Relaxed structures from a DFT study of the reaction S-H* + ZnEt2 → S-ZnEt* + C2H6 (first ligand exchange) on zinc-blende ZnS(110), with one H2S for each top Zn, a third of them split into SH and H

They can include metastable forms and reference structures, such as a clean host or a free molecule. Learned potentials proposed many of the starting structures, and made any amorphous part.

A slab (C4H22S36Zn31), relaxed in r2SCAN+rVV10 with the first 24 atoms held:
93
Lattice="11.3905 0 0 0 10.7391 0 0 0 27.5" pbc="T T F"
S 1.895 3.932 6.009
S 5.694 3.935 6.002
S 9.492 3.94 6
S 1.895 9.301 6.009
S 5.688 9.309 6
S 9.487 9.304 6.002
Zn 0.001 4.998 6.58
Zn 3.793 4.993 6.576
Zn 7.592 4.996 6.572
Zn 3.789 10.368 6.58
Zn 7.589 10.366 6.572
Zn 11.387 10.363 6.576
Zn 5.689 2.686 7.943
Zn 9.492 2.686 7.937
Zn 5.689 8.055 7.937
Zn 9.491 8.056 7.943
Zn 1.89 2.691 7.958
Zn 1.901 8.06 7.958
S 3.791 1.343 8.073
S 7.591 1.341 8.067
S 11.386 1.336 8.069
S -0.001 6.712 8.073
S 3.794 6.706 8.069
S 7.59 6.71 8.067
S 1.893 4.003 9.919
S 5.704 4.016 9.901
S 9.493 3.997 9.921
S 1.883 9.384 9.913
S 5.693 9.364 9.912
S 9.487 9.36 9.925
Zn 3.787 5.35 9.98
Zn 7.615 5.365 9.975
Zn 11.385 5.36 9.988
Zn 3.803 10.716 9.978
Zn 7.593 10.718 9.973
Zn 11.362 10.733 9.978
Zn 5.69 2.616 11.736
S 3.786 1.332 11.849
S 11.384 1.353 11.846
S 7.598 6.725 11.847
Zn 1.897 7.99 11.756
S 7.599 1.316 11.868
Zn 1.899 2.732 11.871
Zn 9.474 2.718 11.872
S 3.798 6.699 11.859
S 11.383 6.681 11.896
Zn 5.684 8.091 11.865
Zn 9.513 8.089 11.884
S 5.618 4.146 13.571
S 1.966 9.523 13.598
Zn 11.366 5.176 13.694
Zn 7.676 5.34 13.683
Zn 7.636 10.562 13.661
Zn 11.281 10.708 13.686
Zn 4.022 0.103 13.812
S 1.867 3.909 13.825
S 9.435 3.917 13.847
Zn 3.546 5.449 13.818
S 5.726 9.308 13.809
S 9.533 9.28 13.857
H 5.551 3.322 14.64
H 2.048 8.673 14.647
H 6.862 7.788 14.999
H 1.081 2.178 15.17
H 8.033 2.321 15.163
H 10.79 7.645 15.172
H 4.328 7.707 15.207
H 10.529 2.228 15.258
S 7.634 1.142 15.709
S 0.1 1.35 15.659
H 6.281 1.44 15.674
S 3.984 1.452 15.655
S 3.586 6.701 15.725
S 7.449 6.729 15.655
S 11.25 6.502 15.754
H 1.175 6.873 15.755
H 6.239 6.245 16.029
H 4.28 0.482 16.54
H 6.474 3.904 16.678
H 1.65 4.389 16.665
Zn 4.037 4.201 17.434
C 5.97 4.059 17.641
C 2.108 4.225 17.648
H 1.79 3.22 17.948
H 6.362 5.006 18.03
H 5.953 1.961 18.269
H 1.9 6.276 18.378
C 6.341 2.926 18.608
H 7.423 2.812 18.727
C 1.609 5.26 18.661
H 0.518 5.254 18.76
H 5.923 3.101 19.602
H 2.021 5.08 19.656

A slab (C4H22S36Zn31), relaxed in r2SCAN+rVV10 with the first 24 atoms held:
93
Lattice="11.3905 0 0 0 10.7391 0 0 0 27.5" pbc="T T F"
S 1.895 3.932 6.009
S 5.694 3.935 6.002
S 9.492 3.94 6
S 1.895 9.301 6.009
S 5.688 9.309 6
S 9.487 9.304 6.002
Zn 0.001 4.998 6.58
Zn 3.793 4.993 6.576
Zn 7.592 4.996 6.572
Zn 3.789 10.368 6.58
Zn 7.589 10.366 6.572
Zn 11.387 10.363 6.576
Zn 5.689 2.686 7.943
Zn 9.492 2.686 7.937
Zn 5.689 8.055 7.937
Zn 9.491 8.056 7.943
Zn 1.89 2.691 7.958
Zn 1.901 8.06 7.958
S 3.791 1.343 8.073
S 7.591 1.341 8.067
S 11.386 1.336 8.069
S -0.001 6.712 8.073
S 3.794 6.706 8.069
S 7.59 6.71 8.067
S 1.892 4.003 9.917
S 5.703 4.015 9.903
S 9.491 3.994 9.923
S 1.886 9.386 9.912
S 5.693 9.363 9.915
S 9.486 9.364 9.922
Zn 3.787 5.349 9.98
Zn 7.613 5.364 9.974
Zn 11.382 5.357 9.986
Zn 3.806 10.719 9.98
Zn 7.589 10.722 9.976
Zn 11.364 10.731 9.977
Zn 5.69 2.628 11.75
S 11.386 1.353 11.843
S 7.595 6.721 11.846
Zn 1.895 7.988 11.75
S 3.79 1.334 11.852
S 7.593 1.316 11.875
Zn 1.903 2.73 11.868
Zn 9.474 2.714 11.875
S 3.795 6.697 11.858
S 11.38 6.679 11.892
Zn 5.68 8.09 11.87
Zn 9.507 8.082 11.87
S 5.624 4.165 13.586
S 1.96 9.518 13.593
Zn 11.378 5.17 13.689
Zn 7.692 5.335 13.686
Zn 7.604 10.563 13.67
Zn 11.298 10.724 13.692
Zn 4.02 0.092 13.809
S 1.875 3.903 13.823
S 9.448 3.911 13.85
Zn 3.543 5.459 13.825
S 5.711 9.289 13.824
S 9.53 9.305 13.832
H 2.05 8.666 14.642
H 5.555 3.349 14.66
H 6.578 7.553 15.143
H 10.939 7.685 15.114
H 1.081 2.186 15.174
H 7.999 2.323 15.181
H 8.5 7.628 15.161
H 4.269 7.725 15.246
H 10.527 2.225 15.264
S 7.569 6.748 15.641
S 7.608 1.139 15.717
S 0.104 1.352 15.663
S 3.974 1.432 15.657
H 6.25 1.427 15.69
S 11.301 6.529 15.729
S 3.533 6.701 15.734
H 1.258 6.823 15.747
H 4.246 0.45 16.536
H 6.36 3.947 16.628
H 1.556 4.369 16.669
Zn 3.95 4.194 17.434
C 5.884 4.101 17.606
C 2.019 4.207 17.65
H 6.246 5.077 17.948
H 1.705 3.201 17.952
H 5.972 2.021 18.284
H 1.808 6.257 18.384
C 6.333 3.009 18.583
H 7.422 2.939 18.666
C 1.518 5.241 18.664
H 0.427 5.233 18.766
H 5.946 3.193 19.588
H 1.931 5.059 19.659

A slab (C4H22S36Zn31), relaxed in r2SCAN+rVV10 with the first 24 atoms held:
93
Lattice="11.3905 0 0 0 10.7391 0 0 0 27.5" pbc="T T F"
S 1.895 3.932 6.009
S 5.694 3.935 6.002
S 9.492 3.94 6
S 1.895 9.301 6.009
S 5.688 9.309 6
S 9.487 9.304 6.002
Zn 0.001 4.998 6.58
Zn 3.793 4.993 6.576
Zn 7.592 4.996 6.572
Zn 3.789 10.368 6.58
Zn 7.589 10.366 6.572
Zn 11.387 10.363 6.576
Zn 5.689 2.686 7.943
Zn 9.492 2.686 7.937
Zn 5.689 8.055 7.937
Zn 9.491 8.056 7.943
Zn 1.89 2.691 7.958
Zn 1.901 8.06 7.958
S 3.791 1.343 8.073
S 7.591 1.341 8.067
S 11.386 1.336 8.069
S -0.001 6.712 8.073
S 3.794 6.706 8.069
S 7.59 6.71 8.067
S 1.894 4.004 9.92
S 5.708 4.017 9.899
S 9.492 3.996 9.921
S 1.881 9.382 9.911
S 5.69 9.364 9.914
S 9.489 9.359 9.928
Zn 3.791 5.348 9.979
Zn 7.617 5.37 9.977
Zn 11.383 5.358 9.989
Zn 3.8 10.715 9.975
Zn 7.592 10.715 9.971
Zn 11.361 10.735 9.981
Zn 5.691 2.618 11.735
Zn 1.894 7.966 11.736
S 3.784 1.338 11.842
S 11.384 1.36 11.848
S 7.597 6.737 11.845
S 7.599 1.316 11.863
Zn 1.898 2.745 11.883
Zn 9.469 2.726 11.879
S 3.804 6.693 11.86
S 11.381 6.664 11.906
Zn 5.681 8.099 11.874
Zn 9.523 8.085 11.886
S 5.608 4.152 13.562
S 1.98 9.498 13.571
Zn 11.356 5.138 13.707
Zn 7.678 5.335 13.664
Zn 7.652 10.568 13.653
Zn 11.31 10.706 13.668
Zn 4.016 0.101 13.792
Zn 3.513 5.43 13.81
S 5.735 9.328 13.819
S 1.853 3.879 13.854
S 9.415 3.905 13.854
S 9.552 9.288 13.86
H 5.553 3.33 14.632
H 2.065 8.647 14.62
H 6.865 7.789 15
H 8.274 2.304 15.146
H 10.781 7.628 15.154
H 4.339 7.686 15.199
S 7.453 6.727 15.646
S 7.761 1.162 15.703
S 0.21 1.304 15.683
H 1.594 1.385 15.684
S 3.876 1.441 15.651
H 6.467 1.579 15.701
S 3.578 6.694 15.717
H 1.166 6.867 15.74
S 11.242 6.495 15.756
H 6.245 6.241 16.023
H 0.201 0.24 16.51
H 4.212 0.473 16.524
H 6.491 3.906 16.65
H 1.642 4.341 16.707
Zn 4.053 4.223 17.421
C 5.986 4.056 17.614
C 2.129 4.226 17.682
H 1.837 3.228 18.031
H 6.393 4.992 18.014
H 5.937 1.951 18.222
H 1.905 6.297 18.345
C 6.34 2.907 18.569
H 7.42 2.776 18.688
C 1.635 5.288 18.669
H 0.547 5.269 18.792
H 5.924 3.079 19.565
H 2.071 5.15 19.662

A slab (C4H22S36Zn31), relaxed in r2SCAN+rVV10 with the first 24 atoms held:
93
Lattice="11.3905 0 0 0 10.7391 0 0 0 27.5" pbc="T T F"
S 1.895 3.932 6.009
S 5.694 3.935 6.002
S 9.492 3.94 6
S 1.895 9.301 6.009
S 5.688 9.309 6
S 9.487 9.304 6.002
Zn 0.001 4.998 6.58
Zn 3.793 4.993 6.576
Zn 7.592 4.996 6.572
Zn 3.789 10.368 6.58
Zn 7.589 10.366 6.572
Zn 11.387 10.363 6.576
Zn 5.69 2.686 7.943
Zn 9.492 2.686 7.937
Zn 5.688 8.055 7.937
Zn 9.491 8.056 7.943
Zn 1.89 2.691 7.958
Zn 1.901 8.06 7.958
S 3.791 1.343 8.074
S 7.591 1.341 8.067
S 11.386 1.336 8.069
S -0.001 6.712 8.073
S 3.794 6.706 8.069
S 7.59 6.71 8.067
S 1.894 4.005 9.918
S 5.708 4.017 9.9
S 9.492 3.996 9.921
S 1.88 9.382 9.912
S 5.69 9.364 9.913
S 9.488 9.358 9.929
Zn 3.791 5.348 9.978
Zn 7.616 5.369 9.977
Zn 11.383 5.359 9.99
Zn 3.8 10.714 9.975
Zn 7.592 10.716 9.972
Zn 11.361 10.734 9.979
Zn 5.691 2.619 11.736
Zn 1.893 7.965 11.736
S 3.784 1.337 11.841
S 11.383 1.359 11.845
S 7.596 6.736 11.844
S 7.598 1.317 11.864
Zn 1.897 2.743 11.877
Zn 9.468 2.726 11.879
S 3.803 6.693 11.859
S 11.38 6.663 11.91
Zn 5.681 8.098 11.872
Zn 9.522 8.085 11.888
S 5.608 4.151 13.567
S 1.978 9.499 13.569
Zn 11.356 5.135 13.71
Zn 7.679 5.336 13.665
Zn 7.652 10.568 13.655
Zn 11.307 10.704 13.665
Zn 4.013 0.101 13.791
S 1.855 3.878 13.847
Zn 3.513 5.429 13.81
S 5.734 9.328 13.816
S 9.414 3.905 13.856
S 9.551 9.286 13.863
H 5.553 3.326 14.634
H 2.062 8.651 14.621
H 6.868 7.795 14.993
H 8.26 2.305 15.15
H 10.789 7.613 15.173
H 4.354 7.683 15.183
S 7.461 6.736 15.642
S 7.753 1.16 15.706
S 0.201 1.325 15.661
H 1.584 1.384 15.679
S 3.879 1.417 15.666
H 6.455 1.568 15.706
S 3.581 6.705 15.712
H 1.176 6.854 15.746
S 11.253 6.48 15.772
H 6.256 6.25 16.027
H 0.161 0.287 16.519
H 4.2 0.421 16.514
H 6.494 3.931 16.662
H 1.705 4.153 16.656
Zn 4.074 4.293 17.445
C 6.005 4.092 17.633
C 2.145 4.255 17.655
H 6.432 5.022 18.025
H 1.813 5.226 18.041
H 5.929 1.989 18.244
H 1.979 2.15 18.217
C 6.352 2.938 18.584
H 0.545 3.095 18.614
C 1.64 3.131 18.565
H 7.432 2.79 18.687
H 5.955 3.119 19.585
H 2.003 3.245 19.589

A slab (H12S36Zn30), relaxed in r2SCAN+rVV10 with the first 24 atoms held:
78
Lattice="11.3905 0 0 0 10.7391 0 0 0 27.5" pbc="T T F"
S 1.895 3.932 6.009
S 5.694 3.935 6.002
S 9.492 3.94 6
S 1.895 9.301 6.009
S 5.688 9.309 6
S 9.487 9.304 6.002
Zn 0.001 4.998 6.58
Zn 3.793 4.993 6.576
Zn 7.592 4.996 6.572
Zn 3.789 10.368 6.58
Zn 7.589 10.366 6.572
Zn 11.387 10.363 6.576
Zn 5.69 2.686 7.943
Zn 9.492 2.686 7.937
Zn 5.688 8.055 7.937
Zn 9.491 8.056 7.943
Zn 1.89 2.691 7.958
Zn 1.901 8.06 7.958
S 3.791 1.343 8.074
S 7.591 1.341 8.067
S 11.386 1.336 8.069
S -0.001 6.712 8.073
S 3.794 6.706 8.069
S 7.59 6.71 8.067
S 1.892 4 9.926
S 5.708 4.014 9.9
S 9.491 3.994 9.923
S 1.879 9.384 9.91
S 5.69 9.368 9.91
S 9.49 9.362 9.93
Zn 11.361 0 9.983
Zn 3.79 5.343 9.975
Zn 7.616 5.367 9.975
Zn 11.382 5.356 9.988
Zn 3.798 10.717 9.976
Zn 7.594 10.718 9.976
Zn 5.691 2.615 11.738
Zn 1.894 7.963 11.73
S 3.784 1.332 11.848
S 7.597 6.738 11.839
S 7.6 1.316 11.872
S 11.382 1.364 11.853
Zn 1.903 2.741 11.893
Zn 9.466 2.73 11.887
S 3.805 6.691 11.851
S 11.377 6.667 11.902
Zn 5.682 8.098 11.865
Zn 9.518 8.089 11.887
S 5.611 4.152 13.562
S 1.976 9.494 13.558
Zn 11.339 5.154 13.708
Zn 7.678 5.344 13.661
Zn 7.642 10.567 13.665
Zn 11.304 10.691 13.655
Zn 4.017 0.096 13.807
Zn 3.517 5.455 13.814
S 5.734 9.316 13.81
S 1.848 3.902 13.857
S 9.412 3.911 13.863
S 9.543 9.285 13.867
H 5.576 3.32 14.624
H 2.047 8.651 14.614
H 6.834 7.796 14.997
H 3.386 2.423 15.14
H 8.13 2.316 15.172
H 10.822 7.644 15.18
H 4.232 7.747 15.184
S 7.408 6.723 15.649
S 0.215 1.248 15.704
H 1.595 1.209 15.749
S 7.682 1.156 15.733
S 3.919 1.326 15.722
H 6.353 1.485 15.719
S 3.583 6.693 15.723
H 1.224 6.853 15.708
S 11.287 6.503 15.758
H 6.176 6.261 15.991
H 0.099 0.177 16.513

A slab (C2H16S36Zn31), relaxed in r2SCAN+rVV10 with the first 24 atoms held:
85
Lattice="11.3905 0 0 0 10.7391 0 0 0 27.5" pbc="T T F"
S 1.895 3.932 6.009
S 5.694 3.935 6.002
S 9.492 3.94 6
S 1.895 9.301 6.009
S 5.688 9.309 6
S 9.487 9.304 6.002
Zn 0.001 4.998 6.58
Zn 3.793 4.993 6.576
Zn 7.592 4.996 6.572
Zn 3.789 10.368 6.58
Zn 7.589 10.366 6.572
Zn 11.387 10.363 6.576
Zn 5.689 2.686 7.943
Zn 9.492 2.686 7.937
Zn 5.689 8.055 7.937
Zn 9.491 8.056 7.943
Zn 1.89 2.691 7.958
Zn 1.901 8.06 7.958
S 3.791 1.343 8.073
S 7.591 1.341 8.067
S 11.386 1.336 8.069
S -0.001 6.712 8.073
S 3.794 6.706 8.069
S 7.59 6.71 8.067
S 1.893 4 9.926
S 5.705 4.014 9.902
S 9.492 3.994 9.921
S 1.88 9.384 9.912
S 5.695 9.368 9.91
S 9.488 9.363 9.922
Zn 3.79 5.349 9.98
Zn 7.614 5.365 9.974
Zn 11.383 5.355 9.986
Zn 3.8 10.709 9.965
Zn 7.596 10.722 9.979
Zn 11.359 10.738 9.989
Zn 5.695 2.614 11.737
S 3.787 1.329 11.834
S 7.599 6.738 11.835
Zn 1.896 7.991 11.755
S 7.602 1.318 11.879
S 11.373 1.335 11.871
Zn 1.882 2.685 11.853
Zn 9.482 2.719 11.874
S 3.805 6.705 11.852
S 11.383 6.681 11.889
Zn 5.69 8.101 11.867
Zn 9.517 8.104 11.887
S 5.634 4.146 13.569
S 1.938 9.502 13.6
Zn 11.339 5.215 13.708
Zn 7.676 5.367 13.672
Zn 7.651 10.564 13.678
Zn 3.974 0.034 13.758
Zn 11.271 0.036 13.805
S 9.431 3.943 13.837
S 1.872 3.952 13.782
Zn 3.593 5.48 13.825
S 5.732 9.319 13.812
S 9.536 9.275 13.857
H 5.579 3.323 14.643
H 2.071 8.65 14.642
H 6.864 7.799 15.019
H 8.21 2.335 15.096
H 10.864 7.67 15.197
H 4.256 7.76 15.156
H 10.688 2.296 15.265
S 3.969 1.546 15.485
S 7.691 1.232 15.713
S 0.06 1.284 15.738
S 3.629 6.709 15.73
S 7.411 6.715 15.668
H 1.248 6.849 15.739
S 11.307 6.515 15.768
Zn 1.942 2.797 15.926
H 6.163 6.273 15.991
H 8.934 0.846 16.094
H 4.083 0.749 16.561
H 1.818 4.94 17.327
C 2.058 3.897 17.561
H 4.225 4.174 17.559
C 3.432 3.832 18.232
H 1.282 3.563 18.257
H 3.689 2.812 18.53
H 3.486 4.454 19.132

A slab (C2H16S36Zn31), relaxed in r2SCAN+rVV10 with the first 24 atoms held:
85
Lattice="11.3905 0 0 0 10.7391 0 0 0 27.5" pbc="T T F"
S 1.895 3.932 6.009
S 5.694 3.935 6.002
S 9.492 3.94 6
S 1.895 9.301 6.009
S 5.688 9.309 6
S 9.487 9.304 6.002
Zn 0.001 4.998 6.58
Zn 3.793 4.993 6.576
Zn 7.592 4.996 6.572
Zn 3.789 10.368 6.58
Zn 7.589 10.366 6.572
Zn 11.387 10.363 6.576
Zn 5.689 2.686 7.943
Zn 9.492 2.686 7.937
Zn 5.689 8.055 7.937
Zn 9.491 8.056 7.943
Zn 1.89 2.691 7.958
Zn 1.901 8.06 7.958
S 3.791 1.343 8.073
S 7.591 1.341 8.067
S 11.386 1.336 8.069
S -0.001 6.712 8.073
S 3.794 6.706 8.069
S 7.59 6.71 8.067
S 1.894 4.001 9.924
S 5.705 4.012 9.904
S 9.49 3.992 9.923
S 1.879 9.385 9.911
S 5.695 9.37 9.911
S 9.487 9.364 9.918
Zn 11.358 -0.001 9.988
Zn 3.791 5.349 9.98
Zn 7.614 5.365 9.973
Zn 11.38 5.353 9.984
Zn 3.801 10.709 9.967
Zn 7.596 10.725 9.981
Zn 5.702 2.607 11.737
S 3.788 1.331 11.837
Zn 1.879 2.68 11.843
S 3.805 6.713 11.85
S 7.596 6.74 11.831
Zn 1.89 7.99 11.752
S 7.606 1.311 11.886
S 11.37 1.336 11.87
Zn 9.477 2.725 11.886
S 11.382 6.675 11.888
Zn 5.692 8.111 11.874
Zn 9.518 8.098 11.876
S 5.628 4.16 13.557
S 1.935 9.502 13.596
Zn 11.309 5.207 13.709
Zn 7.695 5.36 13.658
Zn 7.669 10.557 13.69
Zn 3.964 0.038 13.759
Zn 11.254 0.031 13.797
S 1.865 3.97 13.761
Zn 3.591 5.495 13.821
S 5.732 9.331 13.822
S 9.423 3.92 13.857
S 9.543 9.253 13.851
H 5.59 3.366 14.646
H 2.064 8.647 14.637
H 6.878 7.798 15.017
H 8.307 2.267 15.223
H 10.879 7.663 15.198
H 4.257 7.756 15.182
S 3.913 1.523 15.526
S 11.348 1.36 15.671
H 6.466 1.571 15.661
S 3.632 6.697 15.743
S 7.427 6.714 15.659
S 7.752 1.14 15.757
S 11.301 6.503 15.774
H 1.246 6.817 15.757
Zn 1.848 2.848 15.872
H 6.182 6.269 15.984
H 0.371 0.41 16.529
H 3.88 0.667 16.562
C 1.911 3.807 17.592
H 2.771 4.484 17.614
H 1.021 4.439 17.687
H 2.875 2.211 18.732
H 1.117 2.158 18.786
C 1.977 2.834 18.773
H 1.993 3.348 19.74

A slab (C2H16S36Zn31), relaxed in r2SCAN+rVV10 with the first 24 atoms held:
85
Lattice="11.3905 0 0 0 10.7391 0 0 0 27.5" pbc="T T F"
S 1.895 3.932 6.009
S 5.694 3.935 6.002
S 9.492 3.94 6
S 1.895 9.301 6.009
S 5.688 9.309 6
S 9.487 9.304 6.002
Zn 0.001 4.998 6.58
Zn 3.793 4.993 6.576
Zn 7.592 4.996 6.572
Zn 3.789 10.368 6.58
Zn 7.589 10.366 6.572
Zn 11.387 10.363 6.576
Zn 5.689 2.686 7.943
Zn 9.492 2.686 7.937
Zn 5.689 8.055 7.937
Zn 9.491 8.056 7.943
Zn 1.89 2.691 7.958
Zn 1.901 8.06 7.958
S 3.791 1.343 8.073
S 7.591 1.341 8.067
S 11.386 1.336 8.069
S -0.001 6.712 8.073
S 3.794 6.706 8.069
S 7.59 6.71 8.067
S 1.894 3.996 9.934
S 5.705 4.014 9.904
S 9.492 3.989 9.922
S 1.878 9.385 9.912
S 5.693 9.37 9.909
S 9.489 9.369 9.914
Zn 11.361 0.005 9.993
Zn 3.788 5.347 9.98
Zn 11.383 5.349 9.981
Zn 7.617 5.361 9.972
Zn 3.798 10.712 9.966
Zn 7.594 10.724 9.98
Zn 5.697 2.612 11.738
S 3.784 1.334 11.835
S 7.606 6.736 11.829
Zn 1.89 7.99 11.753
S 7.601 1.315 11.883
S 11.375 1.339 11.877
Zn 1.877 2.693 11.873
Zn 9.479 2.718 11.881
S 3.801 6.707 11.851
S 11.383 6.673 11.883
Zn 5.696 8.092 11.858
Zn 9.525 8.104 11.871
S 5.616 4.163 13.561
S 1.936 9.498 13.599
Zn 3.976 0.005 13.73
Zn 11.31 5.217 13.713
Zn 7.674 5.366 13.666
Zn 7.66 10.551 13.676
Zn 11.276 0.056 13.825
S 9.414 3.93 13.848
S 1.859 3.97 13.808
Zn 3.575 5.507 13.834
S 5.741 9.302 13.806
S 9.552 9.28 13.832
H 5.59 3.366 14.65
H 2.082 8.643 14.638
H 6.86 7.795 15.016
H 10.781 7.71 15.097
H 8.183 2.274 15.204
H 4.249 7.763 15.209
H 10.634 2.262 15.335
S 3.979 1.476 15.497
H 6.397 1.488 15.674
S 11.219 6.577 15.726
S 7.408 6.712 15.666
H 1.154 6.914 15.724
S 7.709 1.122 15.755
S 0.072 1.283 15.76
S 3.598 6.71 15.753
Zn 1.93 2.808 15.925
H 6.161 6.269 15.986
H 3.932 0.626 16.537
C 2.302 3.592 17.696
H 3.29 4.063 17.662
H 1.298 5.518 17.82
H 2.417 2.708 18.337
H 0.269 4.164 18.274
C 1.291 4.549 18.323
H 1.51 4.748 19.378

A slab (C2H16S36Zn31), relaxed in r2SCAN+rVV10 with the first 24 atoms held:
85
Lattice="11.3905 0 0 0 10.7391 0 0 0 27.5" pbc="T T F"
S 1.895 3.932 6.009
S 5.694 3.935 6.002
S 9.492 3.94 6
S 1.895 9.301 6.009
S 5.688 9.309 6
S 9.487 9.304 6.002
Zn 0.001 4.998 6.58
Zn 3.793 4.993 6.576
Zn 7.592 4.996 6.572
Zn 3.789 10.368 6.58
Zn 7.589 10.366 6.572
Zn 11.387 10.363 6.576
Zn 5.69 2.686 7.943
Zn 9.492 2.686 7.937
Zn 5.688 8.055 7.937
Zn 9.491 8.056 7.943
Zn 1.89 2.691 7.958
Zn 1.901 8.06 7.958
S 3.791 1.343 8.074
S 7.591 1.341 8.067
S 11.386 1.336 8.069
S -0.001 6.712 8.073
S 3.794 6.706 8.069
S 7.59 6.71 8.067
S 1.894 4.002 9.924
S 5.705 4.012 9.904
S 9.49 3.992 9.923
S 1.879 9.385 9.911
S 5.695 9.37 9.911
S 9.487 9.364 9.918
Zn 11.358 -0.001 9.988
Zn 3.791 5.349 9.98
Zn 7.614 5.365 9.974
Zn 11.38 5.353 9.984
Zn 3.801 10.709 9.967
Zn 7.596 10.724 9.981
Zn 5.703 2.607 11.737
S 3.787 1.331 11.836
Zn 1.878 2.68 11.843
S 3.805 6.713 11.849
S 7.595 6.74 11.831
Zn 1.891 7.99 11.752
S 7.607 1.311 11.885
S 11.37 1.335 11.87
Zn 9.477 2.726 11.886
S 11.382 6.675 11.889
Zn 5.692 8.111 11.874
Zn 9.518 8.097 11.876
S 5.628 4.158 13.557
S 1.936 9.502 13.595
Zn 11.31 5.206 13.709
Zn 7.694 5.36 13.66
Zn 7.671 10.558 13.69
Zn 3.964 0.038 13.758
Zn 11.255 0.03 13.796
S 1.865 3.969 13.762
Zn 3.591 5.494 13.82
S 5.732 9.332 13.821
S 9.423 3.921 13.857
S 9.543 9.251 13.851
H 5.588 3.364 14.647
H 2.065 8.647 14.636
H 6.885 7.801 15.017
H 8.3 2.27 15.22
H 10.881 7.659 15.204
H 4.261 7.759 15.172
S 3.91 1.521 15.528
S 11.346 1.357 15.671
H 6.463 1.567 15.661
S 3.636 6.703 15.738
S 7.425 6.714 15.66
S 7.751 1.142 15.756
S 11.304 6.499 15.777
H 1.249 6.815 15.758
Zn 1.843 2.845 15.872
H 6.176 6.276 15.979
H 0.372 0.407 16.528
H 3.877 0.663 16.562
C 1.922 3.813 17.586
H 2.758 4.521 17.576
H 1.013 4.414 17.705
H 2.977 2.258 18.7
H 1.225 2.152 18.822
C 2.062 2.854 18.771
H 2.099 3.377 19.733

A slab (C2H16S36Zn31), relaxed in r2SCAN+rVV10 with the first 24 atoms held:
85
Lattice="11.3905 0 0 0 10.7391 0 0 0 27.5" pbc="T T F"
S 1.895 3.932 6.009
S 5.694 3.935 6.002
S 9.492 3.94 6
S 1.895 9.301 6.009
S 5.688 9.309 6
S 9.487 9.304 6.002
Zn 0.001 4.998 6.58
Zn 3.793 4.993 6.576
Zn 7.592 4.996 6.572
Zn 3.789 10.368 6.58
Zn 7.589 10.366 6.572
Zn 11.387 10.363 6.576
Zn 5.69 2.686 7.943
Zn 9.492 2.686 7.937
Zn 5.688 8.055 7.937
Zn 9.491 8.056 7.943
Zn 1.89 2.691 7.958
Zn 1.901 8.06 7.958
S 3.791 1.343 8.074
S 7.591 1.341 8.067
S 11.386 1.336 8.069
S -0.001 6.712 8.073
S 3.794 6.706 8.069
S 7.59 6.71 8.067
S 1.896 4.006 9.921
S 5.708 4.012 9.906
S 9.483 4.009 9.902
S 1.883 9.382 9.916
S 5.691 9.358 9.926
S 9.489 9.355 9.929
Zn 3.794 5.345 9.968
Zn 7.609 5.38 9.989
Zn 11.381 5.357 9.99
Zn 3.806 10.715 9.979
Zn 7.593 10.711 9.971
Zn 11.36 10.729 9.972
Zn 5.697 2.616 11.747
Zn 1.88 7.956 11.735
S 11.367 1.402 11.8
S 3.802 6.696 11.844
S 3.789 1.325 11.858
S 7.596 1.301 11.869
Zn 1.907 2.736 11.877
Zn 9.441 2.75 11.857
S 7.599 6.721 11.871
S 11.374 6.662 11.911
Zn 5.701 8.07 11.879
Zn 9.506 8.081 11.889
S 1.938 9.555 13.537
Zn 11.284 0.036 13.61
S 5.663 4.131 13.585
Zn 11.349 5.129 13.705
Zn 3.598 5.353 13.744
Zn 7.664 10.587 13.695
Zn 4.03 0.133 13.846
S 1.863 3.883 13.847
S 9.417 3.913 13.82
Zn 7.703 5.428 13.803
S 5.738 9.327 13.831
S 9.572 9.316 13.848
H 5.547 3.292 14.638
H 1.778 8.825 14.655
H 3.468 7.795 14.774
H 8.261 2.357 15.059
H 3.371 2.426 15.162
H 10.921 7.63 15.211
H 8.412 7.623 15.307
S 3.671 6.744 15.584
S 7.805 1.23 15.699
S 0.208 1.282 15.687
H 6.492 1.593 15.736
H 1.584 1.216 15.753
S 3.938 1.349 15.754
S 11.314 6.462 15.782
S 7.599 6.643 15.761
H 1.262 6.746 15.754
Zn 5.755 8.113 15.989
H 0.053 0.206 16.484
H 4.274 9.432 17.565
H 6.216 0.217 17.735
C 5.273 8.997 17.683
H 7.251 9.668 18.338
C 6.218 10.023 18.3
H 5.144 8.149 18.368
H 5.931 10.284 19.325
